Simulation summary

crystal	symmetry	system	functional	remark	result
zinc blende SiC	-	substitutional vanadium impurity at the Si site, atoms exchanged with reservoirs of the pure elements	HSE06	a lower state may be missing; a hybrid suits this metal reservoir poorly; not checked against measurements	defect formation enthalpy with the Fermi energy at midgap 1.71 eV; defect charge state q (EF at midgap) 1 e; ΔEf(q = +1) with the Fermi energy at the VBM 0.60 eV; ΔEf(q = 0) with the Fermi energy at the VBM 1.80 eV; ΔEf(q = -1) with the Fermi energy at the VBM 3.86 eV
gas-phase reaction Ge(NHtBu)4 → Ge(NHtBu)3 + NHtBu	-	-	a collision-limit estimate on ωB97M(2)//PBE0-D3(BJ)	not checked against measurements	maximum possible log10 k∞ at 200 °C, k∞ in s⁻¹ -15.1; maximum possible log10 k∞ at 300 °C, k∞ in s⁻¹ -8.8; maximum possible log10 k∞ at 400 °C, k∞ in s⁻¹ -4.4
dissociation of adsorbed CoH into adsorbed Co and adsorbed H on Al/Co-terminated CoAl(110)	-	-	r2SCAN+rVV10//rev-vdW-DF2	this method puts whole depositions too far uphill; the energy of spin polarization is rev-vdW-DF2's; the program warned about an electronic state; the slab's lower magnetic state isn't used	reaction energy with each species adsorbed separately -0.35 eV
amorphous Al₂O₃ film on amorphous InGaZn₄O₇	-	O vacancy with added 2 H (charge +2; 1.2 Å into the amorphous Al2O3 from the interface; nearest its centre are H at 1.5 Å, Al at 1.9 Å and O at 2.0 Å) in a stack	PBEsol on HSE06 geometries	atoms' shifts narrowly missed their lab check; one small model of the interface; includes a wider rearrangement of the stack	initial-state contribution to the defect-induced Al 2p binding-energy shift of an atom 2.3 Å from the defect's center 0.43 eV; initial-state contribution to the defect-induced Zn 2p binding-energy shift of an atom 2.7 Å from the defect's center 0.88 eV; initial-state contribution to the defect-induced O 1s binding-energy shift of an atom 2.8 Å from the defect's center 0.40 eV; initial-state contribution to the defect-induced Zn 2p binding-energy shift of an atom 2.9 Å from the defect's center 1.20 eV; initial-state contribution to the defect-induced Al 2p binding-energy shift of an atom 2.9 Å from the defect's center 0.93 eV; initial-state contribution to the defect-induced O 1s binding-energy shift of an atom 3.1 Å from the defect's center 0.91 eV
a-In–Ga–Zn–O with cation ratio In:Ga:Zn = 1:3:6	-	Zn atom (bonded to 4 O; 3.37 Å from the defect) at an O vacancy holding one H (charge -1; as H on metal; the missing O was bonded to 1 In, 1 Ga and 1 Zn; nearest metals Ga at 2.1 Å, Zn at 2.3 Å, Zn at 3.1 Å, In at 3.4 Å and Zn at 3.5 Å)	r2SCAN	such values missed their lab check; a learned potential made the glass; it may ionize in a larger cell; metals trap two of the electrons, and in HSE06 such forms are almost never as stable as charge +1	⁶⁷Zn C_Q -14.0 MHz; electric-field-gradient (EFG) asymmetry η 0.57
dipolar dissociation (DD) channel e⁻ + Al(O₂CH)₂ → [O₂CH]⁻ + [Al(O₂CH)]⁺ + e⁻ (gas phase)	-	-	B2GP-PLYP-D3(BJ)//ωB97X-D3(BJ)	not checked against measurements	0 K thermochemical limit for the reaction 8.62 eV
gaseous PtMe3⁺	-	singlet, cation of: trimethylplatinum	ωB97X-D3(BJ)	-	zero-point energy EZP 3.009 eV
cleavage of the Si–Cl bond in the SiH₂(SiH₃)–Cl cluster model of halogen-etched silicon by OH⁻ in aqueous solution	-	with 3 extra water molecules treated explicitly, 1 mol L⁻¹ etchant, direct pathway involving no adduct	r2SCAN-D4/SMD//B3LYP-D4	this method missed its lab check; the change with temperature is unreliable; rough, as its top isn't a saddle	decadic logarithm of the Eyring–Polanyi rate per bond in s⁻¹ at 80 °C with etchant at 1 mol dm⁻³ 7.4
a-In-Ga-O (cation ratio In:Ga = 3:1)	-	O atom (bonded to 4 In; 2.92 Å from the defect) (the lower in coupling of 2 such) at an O vacancy holding two H (charge +2; as one H on metal and a hydroxyl; the missing O was bonded to 3 In; nearest metals In at 1.8 Å, In at 2.2 Å, In at 2.3 Å, In at 3.7 Å and In at 3.7 Å)	r2SCAN	such values missed their lab check; a learned potential made the glass	C_Q(¹⁷O) 3.42 MHz; electric-field-gradient (EFG) asymmetry η 0.29
Si–Si bond-breaking reaction between HF and the silicon model molecule SiH₃-SiH₃ in H2O solution	-	explicit solvation by 3 further H2O, 1 mol dm⁻³ etchant, direct mechanism involving no adduct, as an alternative to the lowest route found	DLPNO-CCSD(T)/CBS//B3LYP-D4 plus ωB97M-V/SMD solvation	this method missed its lab check	Δ‡G at 25 °C (greatest increase from the reactants or any preceding local minimum) 126.2 kJ/mol
Mo self-diffusion along the Σ13 (510)[001] symmetric tilt grain boundary in bcc Mo	-	-	r2SCAN	this method missed its lab check	v_Mo migration energy, [001] direction 1.15 eV; v_Mo migration energy, [15̄0] direction 2.83 eV; self-interstitial migration barrier along [001] (Mo) 0.47 eV
SiCl₄ on the chlorinated (1̄11) surface of monoclinic HfO₂, carrying 2.3 terminal and 6.9 bridging Cl per nm²	-	coverage 0.76 × 10¹⁴ cm⁻², molecular state	r2SCAN+rVV10	-	minimum non-bonding Cl···Cl separation, adsorbate to surface 3.48 Å; largest Si-Cl bond length change, adsorbed minus free molecule 0.005 Å
clean (111) facet of Cu	-	reaction Hf(NMe2)4 → C8H23HfN4* + H* (by C-H scission; Hf(NMe2)4 = tetrakis(dimethylamido)hafnium) at a full inhibitor layer of pivalic acid (bound by tBuCOOH → C5H9O2* + ½ H2; 3.4 per nm²), less one molecule per cell,, in-plane cell area 1.48 nm²	r2SCAN+rVV10	not checked against measurements; no path to this product was searched; the inhibitors move aside, over an unknown barrier	reaction energy from the separated reactants to the adsorbed products -1.55 eV
Ru	P63/mmc	under a constant hydrostatic pressure of 8 GPa	RPBE	-	cell parameter a 2.711 Å; unit cell dimension c 4.278 Å
hafnon (HfSiO₄)	-	H-H pair (Hᵢ–Hᵢ), charge -1, spin 1/2, about C2 symmetry, nucleus: Si with 4 O at 1.63 to 1.64 Å, 2.22 Å from the atom with the most spin, mean of 2 alike	PBEsol on HSE06 geometries	this charge is never the stable one; the isotropic part lacks core polarization	isotropic hyperfine interaction with the ²⁹Si nucleus 4.43 MHz; anisotropic HF interaction constant b for ²⁹Si (defined by A∥ = a + 2b) -1.19 MHz
Pd	No. 225	fully relaxed (111)[11̄0] shear deformation	RPBE	-	τ_true at shear strain γ = 17.5% 2.00 GPa; τ_true at shear strain γ = 18.4% 1.96 GPa; τ_true at shear strain γ = 19.2% 1.89 GPa; τ_true at shear strain γ = 21% 1.69 GPa
reaction Ni(acac)* → Ni* + acac* on Ni(111)	-	acac: acetylacetonate	harmonic transition-state theory on RPBE//rev-vdW-DF2	-	log10 of the forward rate constant in s⁻¹ at 200 °C -6.5; log10 of the forward rate constant in s⁻¹ at 300 °C -3.4; log10 of the forward rate constant in s⁻¹ at 400 °C -1.2; log10 kb (s⁻¹ per site, unit coverages) at 300 °C 9.5
InGaZnO₄ (amorphous, quench rate = 3 K/ps)	-	In atom (bonded to 5 O; 3.21 Å from the defect) at interstitial H (charge -1; as H on metal; nearest metals In at 1.9 Å, Zn at 1.9 Å, Zn at 2.5 Å, In at 3.2 Å and In at 3.3 Å)	LAK on r2SCAN geometries	such values missed their lab check, which had only other elements; a learned potential made the glass; usually not the lowest form at this charge; includes a lasting rearrangement of the glass	¹¹⁵In NQCC (C_Q) 345 MHz
oxygen atom at a regular site near the amorphous HfO₂/amorphous InGaZnO₄ interface	-	2.0 Å into the amorphous InGaZnO4 from interface 2, total charge +1, reaction: O-H → H on another O, sought towards the channel's middle	r2SCAN + transition-state theory with a kT/h prefactor	one path at one site in one model; may include a change elsewhere in the stack; more than one step, with one saddle converged; not checked against measurements	order of magnitude, log10(k/s⁻¹), of the forward rate with zero-point vibrational energy correction at 125 °C 2.6; order of magnitude, log10(k/s⁻¹), of the forward rate with zero-point vibrational energy correction at 400 °C 7.0; zero-point-corrected log10 of the reverse reaction rate in s⁻¹ at 125 °C -2.5; zero-point-corrected log10 of the reverse reaction rate in s⁻¹ at 400 °C 4.0
m-ZrO₂	-	substitutional Au impurity at the Zr site, energetically preferred configuration in each charge state	HSE06	the supercell may bias an open shell's anisotropy; not checked against measurements	E_f(strained) − E_f(unstrained) for q = +2 at EF = E_VBM, hydrostatic ΔV/V0 = -1.5% 2 meV; E_f(strained) − E_f(unstrained) for q = +2 at EF = E_VBM, hydrostatic ΔV/V0 = +1.5% -47 meV; strain-induced shift in formation energy under -2% in-plane biaxial strain on (001), q = +2, EF = E_VBM -319 meV; strain-induced shift in formation energy under +2% in-plane biaxial strain on (001), q = +2, EF = E_VBM 102 meV; ΔEf (q = +2, EF = E_VBM) at -1% strain under uniaxial stress along [100] -63 meV; ΔEf (q = +2, EF = E_VBM) at +1% strain under uniaxial stress along [100] 51 meV
a-SiO₂ with a surface Si-CH₃ concentration of 4.1 × 10¹⁴ cm⁻²	-	etch step (*O)3Si(CH3) + HF(g) + NH3(g) → (*O)3SiF + CH4(g) + NH3(g) (HF replacing CH3, with NH3 as the proton's relay), Si center with bond distances of 1.62, 1.64 and 1.67 Å to O and 1.85 Å to C before reaction, 1.85 Å bond cleaved, 1.45 nm² simulation cell	HSE06-D3(BJ)//r2SCAN+rVV10	one patch of a glass that a learned potential made; one site of one small amorphous model	theoretical band gap of the thin slab before the reaction step, including surface states 6.96 eV; position of the slab's highest filled level prior to reaction, with the vacuum level set to zero -7.94 eV; energy of the lowest unoccupied state of the initial slab, referenced to vacuum -0.98 eV; theoretical transition-state bandgap of the thin slab with surface states 6.07 eV
GaN(0001) with H background coverage around the reaction site	-	reaction Al(CH3)3(g) + NH2* → NH(Al(CH3)2)* + CH4(g) (exchange with a surface group; the two bonds swap partners) at a surface Ga atom, θ_H = 0.75 ML, neighbouring Ga site occupied by H, cell area 1.05 nm²	HSE06-D3(BJ)//r2SCAN+rVV10	not checked against measurements; other bonds change too; the surface rearranged as it relaxed	reaction energy with both reactants and products at infinite separation -1.98 eV; E_rxn with the gaseous product still adsorbed, relative to the separated reactants -2.12 eV; desorption energy of the gas-phase product 0.14 eV
a-In–Ga–Zn–O with cation ratio In:Ga:Zn = 3:1:2	-	Ga atom (bonded to 4 O at 1.80 to 1.86 Å), quenched sample no. 3, free of defects	r2SCAN	such values missed their lab check; a learned potential made the glass	⁷¹Ga quadrupolar coupling constant C_Q -10.9 MHz; electric-field-gradient (EFG) asymmetry η 0.64
the gas-phase reaction Ru(C2H5)Cp(CO) + SiH(OSiH3)3 → RuH(Si(OSiH3)3)(C2H5)Cp(CO)	-	second reactant: a molecular model of a hydride; surface modeled: silica	ωB97X-D3(BJ)	-	molar activation entropy from infinitely separated reactants along the singlet reaction path at 1 bar and 298 K -172.1 J/(mol K); ZPVE term in the enthalpy barrier for the singlet channel with respect to infinitely separated reactants 1.7 kJ/mol